Calculated properties

According to DFT-r2SCAN, an N dangling bond (backed by two Si) near the interface of SiO2 on Si3N4 (0.4 Å into the amorphous Si3N4 from interface 1) (remark: one site in one model; shallow levels aren't counted) has a stable charge state q at EF = EV (amorphous Si3N4) of 0.00 e and a stable charge q with the Fermi energy at the amorphous Si3N4 conduction-band edge of -1 e.